Simulation summary

r²SCAN predicts that BaAu2 in P6/mmm (r2SCAN-optimized geometry) has a product ρλ of resistivity and mean free path (constant mean free path, along a) of 20.7 ×10⁻¹⁶ Ω m², a product ρλ of resistivity and mean free path (constant mean free path, along c) of 38.1 ×10⁻¹⁶ Ω m² and a product ρλ of resistivity and mean free path (constant mean free path, from the conductivity's mean over directions) of 24.4 ×10⁻¹⁶ Ω m².

r²SCAN predicts that W interstitial migration in θ-aluminium oxide (path: the lowest for long-range travel along one line, charge +2) (remark: a rival form or path lies close; the supercell may bias an open shell's anisotropy; not checked against measurements) has a lowest principal value of the saddle's elastic dipole less the ground state's orientation average (positive if it expands the crystal) of -12.7 eV, a middle principal value of the saddle's elastic dipole less the ground state's orientation average (positive if it expands the crystal) of -8.8 eV and a highest principal value of the saddle's elastic dipole less the ground state's orientation average (positive if it expands the crystal) of 9.8 eV.

r2SCAN + defect scattering theory predicts that substitutional Pb (Pb(Ru)) in ruthenium metal in P63/mmc has a residual resistivity in the dilute limit (averaged over directions) of 8.08 μΩ cm per at.%, a residual resistivity in the dilute limit (along a) of 8.75 μΩ cm per at.% and a residual resistivity in the dilute limit (along c) of 6.73 μΩ cm per at.%.

RPBE//rev-vdW-DF2 gives MoO2I/Mo(321) (remark: the same calculation in rev-vdW-DF2 missed its lab check on binding energies; some starts fell apart, so it may be short-lived) a harmonic free energy of adsorption at 10 Pa (200 °C) of -3.43 eV, a harmonic free energy of adsorption at 10 Pa (300 °C) of -3.12 eV and a harmonic free energy of adsorption at 10 Pa (400 °C) of -2.82 eV.

r²SCAN predicts that a Zn atom (bonded to 4 O; 3.97 Å from the defect) at an O vacancy holding one H (charge -1; as H on metal; the missing O was bonded to 1 In, 1 Ga and 2 Zn; nearest metals Zn at 1.6 Å, In at 1.6 Å, Zn at 2.1 Å, Zn at 2.4 Å and Ga at 2.9 Å) in amorphous In-Ga-Zn-O (In:Ga:Zn = 1:1:4) (remark: such values missed their lab check; a learned potential made the glass; it may ionize in a larger cell; metals trap two of the electrons, and in HSE06 such forms are almost never as stable as charge +1; the sign means little, as η is near 1) has a quadrupole coupling C_Q of ⁶⁷Zn of 30.4 MHz and a field-gradient asymmetry η of 1.

ωB97M-V/C-PCM//B3LYP-D4 predicts that the aq. reaction producing SiF3(OH) + GeH4 from SiF3(GeH3) + H2O (1 mol dm⁻³ in pure water, undissociated forms, no explicit solvent) (remark: checked against only a few measurements) has a Gibbs energy of reaction at 25 °C of -110.0 kJ/mol.

GGA-PBEsol gives Mg segregated at the Σ3 (112)[1-10] symmetric tilt grain boundary in fcc Al (one impurity atom per 0.78 nm²) (remark: only its sign in r2SCAN was checked against measurements) a Rice-Wang change in the work of separation per solute atom (negative if embrittling) (solute at its most stable site on either fracture surface) of -0.17 eV.

RPBE//r2SCAN+rVV10 gives the etch step (*N)2SiF2 + HCl(g) → (*N)SiClF2 + *NH (HCl breaking the Si-N back bond; once the site has reacted with 1 HF) on amorphous Si3N4 with NH2 and NH surface densities of 4.3 and 4.3 nm⁻² (Si site with initial bond lengths Si-F 1.59, 1.61 Å and Si-N 1.73, 1.75 Å, breaking the 1.73 Å bond, 1.16 nm² cell) (remark: r2SCAN+rVV10 missed its lab check on barriers; its edge-sharing tetrahedra may be unusually reactive; one patch of a glass that a learned potential made; one site of one small amorphous model; the surface is metastable, as it has a lower form) an activation barrier (from the adsorbed state) of 1.32 eV, a transition-state energy (relative to the separated reactants) of 1.45 eV, a reverse barrier of 0.02 eV and an overall barrier (largest rise from any state to a later one) of 1.45 eV.

PBEsol on HSE06 geometries predicts that a Ru-for-In substitution (Ru(In)) in cubic indium sesquioxide (charge +2, spin 3/2, on the In site with 6 O at a mean 2.18 Å, about S6 symmetry, nucleus: In with 6 O at 2.10 to 2.33 Å, 3.36 Å from the atom with the most spin, mean of 6 alike) has a net spin on the atom (in its Voronoi cell) of 0.013 electrons.

B2GP-PLYP-D3(BJ)//ωB97X-D3(BJ) gives the gas-phase dissociative ionization e⁻ + Ni(CO)3(py) → Ni(CO)3⁺ + pyridine + 2 e⁻ (py: pyridine) (remark: not checked against measurements; the double hybrid and the other functionals disagree) a thermochemical threshold energy at 0 K of 10.83 eV.

DD-r2SCAN gives a H–Zn defect pair (H(i)–Zn(Ga)) in IGZO in P2/m (cation-ordered structure, lowest-energy configuration for each charge state) (remark: not checked against measurements) a relaxation volume (charge 0) of 6.5 Å³, a slope of the formation energy with tensile biaxial strain in the (001) plane (charge 0) of -6 meV/% and a slope of the formation energy with tensile strain under uniaxial stress along [100] (charge 0) of -7 meV/%.

rev-vdW-DF2 gives the on-top (AbA AbA) configuration of parallel double-layer MoSe2 (out-of-plane pressure of 1 GPa, stacking labeled bottom to top, anions in uppercase) (remark: not checked against measurements; sensitive to the choice of valence shells) an energy (enthalpy) relative to AbA BcB stacking of 112.67 meV per unit cell and an interlayer spacing between the facing atomic planes of 3.645 Å.